Simulation summary

* 27H-SiC, -0.5% uniaxial strain along [11-20]: r2SCAN+D4 calculated bandgap energy 2.28 eV; vs measured: unstrained SiC (6H): band gap 3.0 eV (approximate value)
* tetragonal Na2SrCdSb2 (sodium strontium cadmium antimonide) (space group P-4m2): PBEsol formation energy from the elements -0.48 eV per atom